[DFT-r2SCAN] rhombohedral CdRhF6 (No. 148): lowest zone-centre optic mode frequency (negative when imaginary) = 118.2 cm-1
[DFT-r2SCAN] orthorhombic TiW3 (No. 71), on the lattice of TiCr3: lowest zone-centre optic mode frequency (negative when imaginary) = 188.7 cm-1
[PET-OMat-S (machine-learned potential)] La4P3Sb (Cmmm): lowest zone-centre optic mode frequency (negative when imaginary) = 70.78 cm-1
[BEEF-vdW] tetragonal MgCdSe2 (No. 123): lowest zone-centre optic mode frequency (negative when imaginary) = 53.10 cm-1